PET-OMat-S (machine-learned potential) gives a (100)-oriented surface of calcium silver copper silicide CaAgCuSi₂ (space group I-4m2, no. 119) (4.1 Å thick) a surface energy γ of 0.94 J/m^2. LDA gives Cd₃S₂Se(10-10) (space group P6₃mc, no. 186) (3.6 Å thick) (remark: doubtful: it includes the strain energy of another functional's geometry) a surface energy γ of 0.37 J/m^2. r2SCAN gives intermetallic Pt₂NiAgAl₆(11-20) (space group P3m1, no. 156) (4.2 Å thick) a surface energy γ of 1.45 J/m^2. r2SCAN predicts that the (001) surface of TaV5W6 (space group Immm) (19.6 Å film) has a surface energy γ of 3.19 J/m^2. LDA gives intermetallic MoRuAl(110) (space group I4mm, no. 107) (4.2 Å thick) (remark: doubtful: it includes the strain energy of another functional's geometry) a surface energy γ of 2.82 J/m^2. BLYP predicts that intermetallic Mg₂PdAl(0001) (space group P6₃/mmc, no. 194) (4.3 Å thick) (remark: doubtful: it includes the strain energy of another functional's geometry) has a surface energy γ of 0.55 J/m^2. HSE06 predicts that Mg₃SeTe₂(010) (space group Cc, no. 9) (20.0 Å thick) has a surface energy γ of 0.40 J/m^2. WC predicts that intermetallic TaNbPd(100) (space group P4/nmm, no. 129) (4.9 Å thick) (remark: doubtful: it includes the strain energy of another functional's geometry) has a surface energy γ of 2.78 J/m^2.